According to N12, a substitutional platinum impurity at the palladium site in Sc₃Pd₂Zn₇ (C2/m) (1 in 6) has a density of states within about 0.4 eV of the Fermi level of 0.778 states/eV per atom.
At the LDA level, Au substituting for Co in NpCo2 (Fd-3m) (1 in 16) shows a density of states within about 0.4 eV of the Fermi level of 2.163 states/eV per atom, a spin polarisation near the Fermi level of 45.63 %, a net spin moment of the cell of 17.05 μB and a largest spin moment on one atom of 2.371 μB.
According to BLYP, Ti substituting for V in V2MoB6 (P6/mmm) (1 in 6) has a density of states within about 0.4 eV of the Fermi level of 0.415 states/eV per atom.
At the r2SCAN level, a neutral nitrogen interstitial defect in Sc₆Au₅Ga (C2/m) (36-atom cell) shows a density of states within about 0.4 eV of the Fermi level of 0.617 states/eV per atom.
According to PBEsol, a neutral palladium vacancy defect in RbPdCuF₅ (Imma) (32-atom cell) has a density of states within about 0.4 eV of the Fermi level of 0.318 states/eV per atom, a spin polarisation near the Fermi level of -39.26 %, a net spin moment of the cell of 2.027 μB and a largest spin moment on one atom of 0.707 μB.
According to HSE06, La₈Rh₃Co (R3̄m) has a density of states within about 0.4 eV of the Fermi level of 0.790 states/eV per atom.
According to optB88-vdW, Fe3CoPtNi3 (Fmmm) has a density of states within about 0.4 eV of the Fermi level of 0.902 states/eV per atom, a spin polarisation near the Fermi level of -38.97 % and a largest spin moment on one atom of 2.666 μB.
At the mBEEF level, Ba₂Pd₄Sn₃Bi (C222) shows a density of states within about 0.4 eV of the Fermi level of 0.482 states/eV per atom.
At the HSE06 level, WCo₂Ni (P4/mmm) (remark: doubtful: the average over energy may be far from the value at the Fermi level itself, and can even change the other way) shows a density of states within about 0.4 eV of the Fermi level of 0.429 states/eV per atom.
According to MS-B86bl, a substitutional gold impurity at the rhodium site in Nb₆MnRh (Pm3̄) (1 in 4) has a density of states within about 0.4 eV of the Fermi level of 0.887 states/eV per atom.
At the PBEsol level, Sr₂Ni₂SnGe₃ (Cm) shows a density of states within about 0.4 eV of the Fermi level of 0.489 states/eV per atom.
At the mBEEF level, ScW₂Al₄ (I4/mmm) shows a density of states within about 0.4 eV of the Fermi level of 0.443 states/eV per atom.